Simulation summary

1. HfZrO4 (space group Pc), C on O's site next to Mg on Hf's site, polar orthorhombic phase, Hf and Zr in alternate (001) planes, charge +2, on the O site with 2 Hf at 2.04 to 2.13 Å and 1 Zr at 2.17 Å, atom: C with 2 O at 1.30 to 1.33 Å, 1 Hf at 2.34 Å and 1 Mg at 2.34 Å, part of the defect: PBEsol ΔSCF on r2SCAN geometries (remark: such values missed their lab check; less sure, as charge may have moved towards the hole) ΔE_B(C 1s) relative to C_O (q = -2) 7.75 eV